HfNbMn3Fe in P63mc by r2SCAN meta-GGA => volume 14.3 Å³/atom
NiNb8Si2Te8 in I222 by r2SCAN+rVV10 => calculated band gap 0.00 eV
ScPdB in Cmcm by r2SCAN meta-GGA => shear modulus 79 GPa, Young's modulus 203 GPa
BaMg2Sn in Pnma by r2SCAN meta-GGA => net magnetic moment 0.00 μB/atom